Formula	Case	Method	Remark	Result
elementary step CFCOH* + * → CFCO* + H* on Ru(0001)	-	optB88-vdW//rev-vdW-DF2	not checked against measurements	energy of reaction with all species adsorbed separately -0.16 eV
the reaction Al(Me-amd)(C2H5)2* → Al(Me-amd)(C2H5)* + C2H5* on Al/Rh-terminated RhAl(110)	Me-amd: N,N'-dimethylacetamidinate	r²SCAN+rVV10//rev-vdW-DF2	this method puts whole depositions too far uphill	energy of reaction with all species adsorbed separately -0.23 eV
loss of one H atom from adsorbed COH to the Ni/Si-terminated NiSi(111) surface, leaving CO* and H*	-	optB88-vdW//rev-vdW-DF2	not checked against measurements	energy of reaction with all species adsorbed separately -0.99 eV
borophosphosilicate glass (Si28B6P4O75, B:P:Si = 3:2:14)	reaction Si-O + H2O → Si-OH + H-O of one molecule with one Si-O bond, one site selected for low TS energy, d(Si–O) = 1.66 Å, ∠Si–O–P = 123°, attacked Si with 4 O neighbors, leaving O with 1 P and 1 Si	r²SCAN+rVV10	this method missed its lab check on reaction energies; the glass is a bond-switching model; other bonds change too; the molecule splits at another bond first	reaction energy ΔE referenced to the isolated molecule and the bare glass, negative if favorable -0.44 eV
elementary step CH3N(C)CH2CNCH2* + * → CH3N(C)CH2CNCH* + H* on Co(0001)	-	RPBE//rev-vdW-DF2	not checked against measurements	energy of reaction with all species adsorbed separately 0.01 eV
aminated monoclinic HfO2 (001), bearing 3.8 bridging NH2 per nm² and 3.8 bridging OH per nm²	etch step HCl(g) → Cl (on 1 Hf) + H (on 1 O) (HCl splitting its H-Cl bond, starting over Hf and O), 1.06 nm² slab cell	RPBE//r²SCAN+rVV10	not checked against measurements; the surface is metastable, as it has a lower form	reaction energy referenced to the separated reactants -0.55 eV
amorphous hydrogenated silicon carbonitride (a-SiCN:H) containing 39 at.% hydrogen (Si36N22C28H54 model)	reaction Si-C + HCl → Si-Cl + H-C of one molecule with one Si-C bond, at a representative 1.85 Å Si–C bond, attacked Si coordinated by 1 H, 1 N and 2 C, leaving C by 1 H and 3 Si at 106°, 110° and 116° to the bond	r²SCAN on r²SCAN+rVV10 geometries	the same calculation in r2SCAN+rVV10 missed its lab check on reaction energies; the glass is a bond-switching model	reaction energy ΔE referenced to the isolated molecule and the bare glass, negative if favorable 1.15 eV
amorphous Si2N2O with 1.7 NH2, 3.4 OH and 3.4 NH per nm²	etch step (*O)SiF3 + HF(g) → *OH + SiF4(g) (HF breaking the last Si-O back bond; once the site has reacted with 2 HF; the site also has a dative bond to *NH2), at the Si that starts bonded to F at 1.64, F at 1.64, F at 1.67, N at 1.75 and O at 1.77 Å, whose 1.77 Å bond breaks, 1.18 nm² cell	rev-vdW-DF2//r²SCAN+rVV10	not checked against measurements; its edge-sharing tetrahedra may be unusually reactive; one patch of a glass that a learned potential made; one site of one small amorphous model; other bonds change too; the reference surface relaxed to a lower form; the surface is metastable, as it has a lower form	relative energy of the separated products (separated reactants = 0) -0.33 eV; reaction energy before product desorption (relative to isolated reactants) -0.55 eV; desorption energy E_des of the volatile product 0.22 eV
reaction MoH2Cp2* + H* → MoHCp2* + H2* on Si-terminated Mo3Si(110)	-	optB88-vdW//rev-vdW-DF2	this method puts whole depositions too far uphill	energy of reaction with all species adsorbed separately -0.31 eV
Si(001)-(2×1):H with non-rebonded SB steps	reaction SiH3(g) + H* → SiH4(g) (abstraction by a radical) at a surface Si atom at a step's edge, in-plane supercell area 4.73 nm²	HSE06-D3(BJ)//r²SCAN+rVV10 with a CCSD(T) cluster correction	not checked against measurements	reaction energy after desorption of the gaseous product, relative to the separated reactants -0.57 eV; energy of the adsorbed products relative to the separated reactants, before desorption -0.84 eV; desorption energy E_des (gaseous product) 0.27 eV
CCCO(a) → C2(a) + CO(a) on the rhodium (211) surface	-	rev-vdW-DF2	not checked against measurements	energy of reaction with all species adsorbed separately -0.76 eV
reaction SiN(CH3)2* + H* → HN(CH3)2* + Si* on Ru/Si-terminated CsCl-type RuSi(110)	-	RPBE//rev-vdW-DF2	not checked against measurements	energy of reaction with all species adsorbed separately 0.84 eV
the reaction CCHCHCHCHCC* → CCHCHCCHCC* + H* on Mo(110)	-	RPBE//rev-vdW-DF2	not checked against measurements	energy of reaction with all species adsorbed separately -0.26 eV
Ge(111), with one H on each top Ge atom	etch step (*Ge)GeF3 + HF(g) → *GeH + GeF4(g) (HF breaking the last Ge-Ge back bond; once the site has reacted with 2 HF), 1.25 nm² cell	rev-vdW-DF2//r²SCAN+rVV10	not checked against measurements; may include the relief of strain in an etched pit; other bonds change too; the product probably lies well above its usual form	relative energy of the separated products (separated reactants = 0) 1.22 eV
a-MoO3 with 4.1 OH/nm² (Mo native oxide model)	reaction O-[C6H11]* + HfCl4 → O-HfCl3* + [C6H11]Cl at a full inhibitor layer of 3-hexyne (bound by hexyne + H* → C6H11*; 2.7 per nm²), in-plane cell area 1.46 nm²	rev-vdW-DF2//r²SCAN+rVV10	not checked against measurements; one patch of a glass that a learned potential made; other bonds change too	reaction energy with the products still adsorbed, referenced to the separated reactants -0.41 eV; overall energy change of reaction from isolated reactants to isolated products -0.20 eV
H loss from cyclo[CH(O)CHCH2CHCHCH]* to the surface, giving cyclo[CH(O)CHCHCHCHCH]* + H*, on Ir(111)	-	optB88-vdW//rev-vdW-DF2	not checked against measurements	energy of reaction with all species adsorbed separately -0.23 eV